Sr2Zn4In3Ge (space group P-4m2) / r2SCAN meta-GGA / ħω_p (intraband, unscreened): 5.05 eV / minimum Drude plasma frequency over polarization directions: 3.62 eV / lowest-energy plasmon: 11.53 eV / localised surface plasmon Q factor (−ε_1/ε_2) for 633 nm light: 0.22 / absorptance averaged over the solar spectrum in the opaque limit: 36 % / light transmittance τ_v of a 10 nm layer: 26 %
MgIn2Ga9 (space group P4/mmm) / r2SCAN meta-GGA / ħω_p (intraband, unscreened): 8.50 eV / minimum Drude plasma frequency over polarization directions: 7.26 eV / lowest-energy plasmon: 12.97 eV / localised surface plasmon Q factor (−ε_1/ε_2) for 633 nm light: 1.8 / absorptance averaged over the solar spectrum in the opaque limit: 12 % / light transmittance τ_v of a 10 nm layer: 10 %
ordered Sr₀.₅Ca₀.₅ZnGa (space group P3̄m1) / r2SCAN meta-GGA / ħω_p (intraband, unscreened): 3.92 eV / minimum Drude plasma frequency over polarization directions: 3.86 eV / lowest-energy plasmon: 12.22 eV / localised surface plasmon Q factor (−ε_1/ε_2) for 633 nm light: 0.33 / absorptance averaged over the solar spectrum in the opaque limit: 42 % / light transmittance τ_v of a 10 nm layer: 27 %
Mg₂RhGe₂ (space group C2/m) / r2SCAN meta-GGA / ħω_p (intraband, unscreened): 4.71 eV / minimum Drude plasma frequency over polarization directions: 3.52 eV / lowest-energy plasmon: 16.09 eV / localised surface plasmon Q factor (−ε_1/ε_2) for 633 nm light: 0.03 / absorptance averaged over the solar spectrum in the opaque limit: 42 % / light transmittance τ_v of a 10 nm layer: 30 %
SrPd2P2 (space group P4/mmm) / r2SCAN meta-GGA / ħω_p (intraband, unscreened): 4.45 eV / minimum Drude plasma frequency over polarization directions: 4.32 eV / lowest-energy plasmon: 15.03 eV / absorptance averaged over the solar spectrum in the opaque limit: 47 % / light transmittance τ_v of a 10 nm layer: 38 % / hyperbolic spectral bandwidth Δ(ħω): 0.00 eV
Ag6Al (space group C2/m) / r2SCAN meta-GGA / ħω_p (intraband, unscreened): 8.04 eV / minimum Drude plasma frequency over polarization directions: 7.38 eV / localised surface plasmon Q factor (−ε_1/ε_2) for 633 nm light: 4.9 / absorptance averaged over the solar spectrum in the opaque limit: 14 % / light transmittance τ_v of a 10 nm layer: 52 % / hyperbolic spectral bandwidth Δ(ħω): 0.00 eV
Mg₃In₄ (space group I4/mmm) / r2SCAN meta-GGA / ħω_p (intraband, unscreened): 8.00 eV / minimum Drude plasma frequency over polarization directions: 7.26 eV / lowest-energy plasmon: 11.28 eV / localised surface plasmon Q factor (−ε_1/ε_2) for 633 nm light: 2.0 / absorptance averaged over the solar spectrum in the opaque limit: 13 % / light transmittance τ_v of a 10 nm layer: 15 %
LaIrSn₃ (space group I4mm) / r2SCAN meta-GGA / ħω_p (intraband, unscreened): 3.27 eV / minimum Drude plasma frequency over polarization directions: 3.13 eV / lowest-energy plasmon: 13.67 eV / absorptance averaged over the solar spectrum in the opaque limit: 44 % / light transmittance τ_v of a 10 nm layer: 22 % / hyperbolic spectral bandwidth Δ(ħω): 0.00 eV
HoRhIn₅ (space group P4/mmm) / r2SCAN meta-GGA / ħω_p (intraband, unscreened): 4.96 eV / minimum Drude plasma frequency over polarization directions: 4.20 eV / lowest-energy plasmon: 12.40 eV / localised surface plasmon Q factor (−ε_1/ε_2) for 633 nm light: 0.05 / absorptance averaged over the solar spectrum in the opaque limit: 39 % / light transmittance τ_v of a 10 nm layer: 18 %
Zr6B2CS3 (space group C2/m) / r2SCAN meta-GGA / ħω_p (intraband, unscreened): 4.21 eV / minimum Drude plasma frequency over polarization directions: 2.44 eV / lowest-energy plasmon: 19.86 eV / absorptance averaged over the solar spectrum in the opaque limit: 51 % / light transmittance τ_v of a 10 nm layer: 36 % / hyperbolic spectral bandwidth Δ(ħω): 0.71 eV
Sr₃Au₄Zn₄ (space group Immm) / r2SCAN meta-GGA / ħω_p (intraband, unscreened): 4.62 eV / minimum Drude plasma frequency over polarization directions: 4.34 eV / lowest-energy plasmon: 4.25 eV / width of the transparent region above the plasmon frequency: 0.00 eV / localised surface plasmon Q factor (−ε_1/ε_2) for 633 nm light: 0.89 / absorptance averaged over the solar spectrum in the opaque limit: 30 %
Ni₂Ru₂Rh (space group C2/m) / r2SCAN meta-GGA / ħω_p (intraband, unscreened): 4.81 eV / minimum Drude plasma frequency over polarization directions: 3.97 eV / lowest-energy plasmon: 9.44 eV / localised surface plasmon Q factor (−ε_1/ε_2) for 633 nm light: 0.73 / absorptance averaged over the solar spectrum in the opaque limit: 22 % / light transmittance τ_v of a 10 nm layer: 8 %